First-principles data

Al3N2Sb (P3m1)
functional: GGA-PBEsol
volume: 15.1 Å³/atom

Nb2V3Al (R-3m)
functional: PET-OMAD-S (machine-learned potential)
shear modulus (Hill average): 58.15 GPa
Young's modulus (Hill average): 155.5 GPa
elastic constant C11: 229.4 GPa
elastic constant C12: 149.7 GPa
elastic constant C13: 100.8 GPa
elastic constant C33: 272.1 GPa

Li3Ag2HgAt6 (P31m)
functional: GGA-PBEsol
volume: 37.5 Å³/atom

NaCl-type InTe
functional: DFT-LDA
density of states within about 0.2 eV of the Fermi level: 0.434 states/eV per atom
mean Fermi velocity: 10.68 10⁵ m/s

CsBa2TlI6 (R3)
functional: PBEsol+D3
calculated band gap: 4.12 eV

HfSnPtSe6 (R3), +2.4% biaxial strain in the (0001) plane
functional: rVV10
volume: 25.8 Å³/atom

BiSbTe3 (P2/m)
functional: SCAN+rVV10
volume: 33.4 Å³/atom

LaIrSiO (P4/nmm)
functional: LAK
volume: 16.9 Å³/atom

BaSrGa4O8 (F-43m)
functional: HISS
calculated band gap: 4.11 eV

Sn2TeS2 (C2/m)
functional: HSE
remark: doubtful: it includes the strain energy of another functional's geometry
energy of mixing from Sn2Te3 and Sn2S3 in the P-3m1 structure: 15.89 meV/atom

LaAg2Al2 (I4/mmm), +1% uniaxial strain along [110]
functional: r²SCAN
volume: 21.6 Å³/atom

MgRhCuSn (F-43m)
functional: r²SCAN
energy of formation: -0.32 eV/atom

Y2PtAg (P4/mmm)
functional: SCAN
energy of formation: -0.96 eV/atom

VMo2W3 (P4/mmm)
functional: r2SCAN+SOC
density of states within about 0.2 eV of the Fermi level: 0.443 states/eV per atom

Zn3Al (Imm2)
functional: HSE
density of states within about 0.2 eV of the Fermi level: 0.277 states/eV per atom
mean Fermi velocity: 12.49 10⁵ m/s

Ag3PS4 (I-42m)
functional: HISS
remark: doubtful
hole mass (harmonic mean over directions): 0.747 m_e

zircon-type HfSiO4
functional: HSE
calculated smallest direct gap: 7.562 eV

Ta2MoN3 (R32)
functional: HSE
density of states within about 0.4 eV of the Fermi level: 0.298 states/eV per atom
shear modulus (Hill average): 225.2 GPa
Young's modulus (Hill average): 563.4 GPa
highest zone-centre vibration of the computed cell: 597.9 cm⁻¹
energy of mixing from MoN and TaN in the P-6m2 structure: -5.735 meV/atom
Poisson's ratio (Hill average): 0.251

LaNiRuSn2 (I-4m2)
functional: HSE12s
lowest optical phonon at the zone centre (negative if imaginary): 84.94 cm⁻¹

Ge3Si3C2 (Pmm2), at 3 GPa
functional: HSE
calculated smallest direct gap: 0.376 eV

CoPdAu2In (P3m1)
functional: PET-OMat-S (machine-learned potential)
remark: not the ground state
elastic constant C44: 25.38 GPa
Poisson's ratio (Hill average): 0.413
longitudinal speed of sound in a polycrystal: 3.317 km/s
transverse speed of sound in a polycrystal: 1.276 km/s
elastic Debye temperature: 162.6 K

AuNO2F6 (P2/m), at 2 GPa
functional: HSE06+D3(BJ)
lowest optical phonon at the zone centre (negative if imaginary): 54.40 cm⁻¹

Al3AsSb2 (Pmm2)
functional: GGA-PBEsol
energy of formation: -0.20 eV/atom

GaBAsSb (Pmm2)
functional: r2SCAN-L
energy of formation: 0.11 eV/atom

Ta2Ni3Ir (R-3m)
functional: HSE
volume: 13.4 Å³/atom

Hf2TaC2 (R-3m), on the lattice of Hf2ZrC2
functional: HSE
calculated band gap: 0.00 eV

cubic RbMgCl3, -1% biaxial strain in the (110) plane
functional: GGA-PBEsol
remark: without LO-TO splitting
top optical phonon: 300 cm-1

BeHgS2 (P-4m2)
functional: GGA-PBEsol
remark: without LO-TO splitting
top optical phonon: 532 cm-1

MgZnO2 (R3m), -1.5% uniaxial strain along [11-20]
functional: r²SCAN
energy relative to the unstrained cell: 1.116 meV/atom
uniaxial stress, positive in tension: -2.005 GPa

face-centered cubic Au, -1.5% uniaxial strain along [001]
functional: GGA-PBEsol
remark: doubtful: the k-mesh, or the interpolation on it, may be too coarse
resistivity from phonons at 300 K (in the basal plane): 2.408 μΩ cm
resistivity from phonons at 300 K (along c): 2.392 μΩ cm
electron-phonon coupling constant λ: 0.168
electrons' mean free path at 300 K: 36.24 nm
measured: unstrained Au (Fm-3m): resistivity 2.19 μΩ cm (293 K), resistivity 2.35 μΩ cm (bulk), electron–phonon coupling constant 0.13 (femtosecond pump-probe reflectivity)

Tl6WO12 (R-3)
functional: rev-vdW-DF2
calculated band gap: 0.22 eV

beta-Y2NCl3 (C2/m)
functional: r2SCAN+D3(BJ)-ATM
energy of formation: -2.52 eV/atom